First-principles data

Within TASK, an O vacancy near the interface of amorphous HfO2 on amorphous In2O3 (5.0 Å into the amorphous In2O3 from interface 1, at a site bonded to 4 In) (remark: one site in one model; shallow levels aren't counted; the defect moves or rebonds away from this site; a lower structure may be missing) is found to have an only stable charge state within the gap of amorphous In2O3 of 2 e.